Simulation summary

- Cr3B4 (chromium boride) (#71): r²SCANh (remark: in its own antiferromagnetic order) net spin moment 0.0 μ_B/atom